Computed values

r2SCAN+rVV10 predicts that an unsupported 8-cation-layer (101) slab cleaved from ferroelectric o-ZrO2 (Pca21) (bulk P ∥ c, 1×2 cell, 1 × [OH⁻(ads) on the +P face, H⁺(ads) on the −P face] per 74 Å² cell) (remark: not checked against measurements; sensitive to the arrangement of H; the k-mesh can miss a band edge) has an ionization potential of the positively poled surface of 5.43 eV, an IP (P⁻ surface) of 6.26 eV, an EA of the positively polarized surface of 2.24 eV, an EA of the negatively polarized surface of 3.07 eV and a calculated band gap Eg (counting any surface states) of 3.19 eV. one-shot HSE06 on r2SCAN+rVV10 orbitals and geometries gives a slab model of the tetragonal HfO2 (100) surface (P42/nmc, free-standing, 8 cation layers) (Miller indices referred to a 3.6 × 3.6 × 5.2 Å cell, under -3% biaxial strain, clean surfaces) (remark: not checked against measurements; the film left that phase as it relaxed, and what it became depends on the search; the k-mesh can miss a band edge) a VBM depth below the mean vacuum level of the two faces of 6.84 eV, an electron affinity E_vac − EC (avg. of both sides) of 1.89 eV and a calculated band gap Eg (counting any surface states) of 4.95 eV. r2SCAN+rVV10 gives a (11-20) slab in vacuum with 10 cation layers cleaved from bulk wurtzite GaN (space group P6_3mc) (clean film held at +2% biaxial lattice strain) (remark: the same calculation in HSE06 missed its lab check; the k-mesh can miss a band edge) a depth of the bulk valence band maximum below the average of the two surface vacuum levels of 5.99 eV. r2SCAN+rVV10 gives a slab model of the tetragonal Hf0.5Zr0.5O2 (110) surface (P42/nmc, free-standing, 6 cation layers) (alternating Hf/Zr planes, 2 F substituting for each of 2 O per 26 Å² per side, indexed to a 3.6 × 3.6 × 5.2 Å cell) (remark: the same calculation in HSE06 missed its lab check; it may have no barrier to the lower form; only metastable; the k-mesh can miss a band edge) a depth of the bulk valence band maximum below the average of the two surface vacuum levels of 8.32 eV. one-shot HSE06 on r2SCAN+rVV10 orbitals and geometries gives the 8-cation-layer α-Al2O3(0001) slab (corundum, R-3c) in vacuum (top and bottom surfaces each with 1 H2O added per 20 Å², Miller indices of the 4.8 × 4.8 × 13.0 Å cell) (remark: not checked against measurements; sensitive to the arrangement of H; the k-mesh can miss a band edge) a VBM depth below the mean vacuum level of the two faces of 8.41 eV, an electron affinity E_vac − EC (avg. of both sides) of 1.52 eV and a calculated band gap Eg (counting any surface states) of 6.90 eV. one-shot HSE06 on r2SCAN+rVV10 orbitals and geometries predicts that an isolated slab with 6 metal-atom layers built from bulk P21/c HfO2 in the (001) orientation (2×1 cell, bare, doped with 2 Y for Hf and 1 O vacancy per 53 Å² cell, dopants in the outermost cation layer) (remark: not checked against measurements; the k-mesh can miss a band edge) has an E_vac − E_VBM at the surface closest to the dopants of 7.42 eV, an ionization energy at the surface far from the dopants of 8.12 eV, an electron affinity (EA) at the face closest to the dopants of 2.41 eV, an electron affinity Eea of the film face away from the dopants of 3.11 eV and a calculated band gap Eg (counting any surface states) of 5.01 eV. r2SCAN+rVV10 predicts that a free-standing (0001) film of 4 cation layers cut from layered hexagonal (P63/mmc) AlN (indices based on a 3.3 × 3.3 × 4.1 Å unit cell, bare surfaces) (remark: not checked against measurements; the k-mesh can miss a band edge) has a VBM depth below the mean vacuum level of the two faces of 5.82 eV, an electron affinity E_vac − EC (avg. of both sides) of 1.70 eV and a calculated band gap Eg (counting any surface states) of 4.12 eV. one-shot HSE06 on r2SCAN+rVV10 orbitals and geometries gives a free-standing brookite TiO2(100) slab with 8 cation layers (indices based on a 9.2 × 5.4 × 5.1 Å unit cell, bare surfaces) (remark: this method missed its lab check; the k-mesh can miss a band edge) a depth of the bulk valence band maximum below the average of the two surface vacuum levels of 8.70 eV. r2SCAN+rVV10 gives a free-standing rock-salt (Fm-3m) MgO(210) slab with 16 cation layers (2×1 supercell, 2 H2O adsorbed on each surface per 39 Å² cell) (remark: not checked against measurements; sensitive to the arrangement of H; the k-mesh can miss a band edge) a VBM depth below the mean vacuum level of the two faces of 5.11 eV, an electron affinity E_vac − EC (avg. of both sides) of 1.02 eV and a calculated band gap Eg (counting any surface states) of 4.09 eV.